* Y3PdMg2 [P4/mmm]: WC N(E) within ~0.2 eV of EF 0.885 states/eV per atom
* CoPtNi2Si5 [Imm2, no. 44], under biaxial strain of +4.5% in the (001) plane: TM N(E) within ~0.2 eV of EF 0.422 states/eV per atom
* BaSrTa2O6 [P4/mmm, no. 123]: DFT-PBEsol N(E) within ~0.2 eV of EF 0.239 states/eV per atom
* Lu4CuIn3 [P4/mmm, no. 123]: optPBE-vdW N(E) within ~0.2 eV of EF 0.695 states/eV per atom
* Ru2Ir3Ag3 [Pmm2], on the lattice of Ru2Co3Ag3: DFT-r2SCAN N(E) within ~0.2 eV of EF 1.133 states/eV per atom
* Sb2B3N5 [I-4m2]: DFT-r2SCAN N(E) within ~0.2 eV of EF 0.120 states/eV per atom
* SrCaFeGeO6 [F-43m], on the lattice of SrCaFeSnO6: DFT-r2SCAN N(E) within ~0.2 eV of EF 0.310 states/eV per atom, spin polarization near EF 25.72 %, largest local magnetic moment (spin contribution) 3.601 μB
* HfPdSb [P-62m, no. 189], under biaxial strain of -0.5% in the (0001) plane: rMS-RPBEl N(E) within ~0.2 eV of EF 0.739 states/eV per atom, strain-induced change in total energy 0.547 meV/atom, average of the two in-plane principal stresses (tension taken as positive) -0.769 GPa
* Ca4Pd3PtZn2 [C2, no. 5]: DFT-r2SCAN N(E) within ~0.2 eV of EF 0.384 states/eV per atom, Hill-averaged shear modulus GH 30.10 GPa, E_VRH 79.38 GPa, polycrystalline Poisson's ratio ν (Hill average) 0.319, polycrystalline longitudinal elastic wave velocity vl 4.223 km s⁻¹, transverse acoustic velocity vT in polycrystalline form 2.179 km s⁻¹
* ZnPd2In [Fm-3m]: DFT-r2SCAN N(E) within ~0.2 eV of EF 0.348 states/eV per atom, Fermi-surface average of vF 10.29 10⁵ m/s, Hill-averaged shear modulus GH 24.02 GPa, E_VRH 68.30 GPa, c11 152.7 GPa, c12 142.0 GPa
* Cu6In2SnSb [Pmm2, no. 25]: MGGAC N(E) within ~0.2 eV of EF 0.292 states/eV per atom
* Lu2CuO4 [I4/mmm, no. 139], lattice parameters set to Gd2CuO4 values: N12 N(E) within ~0.2 eV of EF 0.103 states/eV per atom
* Pt5Ni3 [I-4m2, no. 119]: r2SCAN-L N(E) within ~0.2 eV of EF 1.475 states/eV per atom, spin polarization near EF -42.30 %, largest local magnetic moment (spin contribution) 0.808 μB
* CaCuO2 [Cmmm, no. 65], under biaxial strain of +3% in the (010) plane: DFT-PBEsol N(E) within ~0.2 eV of EF 0.270 states/eV per atom, strain-induced change in total energy 16.75 meV/atom, average of the two in-plane principal stresses (tension taken as positive) 7.373 GPa
* V5RhCd2 [P-4m2, no. 115], lattice parameters set to V5RhGa2 values: DFT-PBEsol N(E) within ~0.2 eV of EF 1.170 states/eV per atom
* TiIr5 [F-43m, no. 216], lattice parameters set to TiCo5 values: DFT-PBEsol N(E) within ~0.2 eV of EF 0.908 states/eV per atom, Hill-averaged shear modulus GH 306.3 GPa, E_VRH 833.5 GPa, c11 1342 GPa, c12 823.8 GPa, c44 342.4 GPa
* TaPt2S4Te2 [C2/m]: DFT-PBEsol N(E) within ~0.2 eV of EF 0.596 states/eV per atom
* Hf4Pt3Pd [Pm, no. 6]: DFT-HSE06 N(E) within ~0.2 eV of EF 0.441 states/eV per atom
* Ni3Ag7 [C2/m, no. 12]: SOGGA11 (remark: doubtful: the average over energy may be far from the value at the Fermi level itself, and can even change the other way) N(E) within ~0.2 eV of EF 0.774 states/eV per atom
* YTaGe [P4/nmm, no. 129]: DFT-HSE06 (remark: doubtful: the average over energy may be far from the value at the Fermi level itself, and can even change the other way) N(E) within ~0.2 eV of EF 0.807 states/eV per atom
* V3Al [P4/mmm, no. 123]: vdW-DF-cx N(E) within ~0.2 eV of EF 0.900 states/eV per atom, Fermi-surface average of vF 2.194 10⁵ m/s
* Pd3S [Cmcm, no. 63], -1.5% [100] uniaxial strain: DFT-r2SCAN N(E) within ~0.2 eV of EF 0.335 states/eV per atom, strain-induced change in total energy 1.521 meV/atom, σ_uniaxial (tensile > 0) -2.212 GPa
* LaCu6As2 [P4/mmm]: DFT-PBEsol N(E) within ~0.2 eV of EF 0.365 states/eV per atom
* MnRhCoGe [F-43m, no. 216], -2% [111] uniaxial strain: DFT-HSE06 N(E) within ~0.2 eV of EF 0.243 states/eV per atom, spin polarization near EF 44.08 %, largest local magnetic moment (spin contribution) 3.837 μB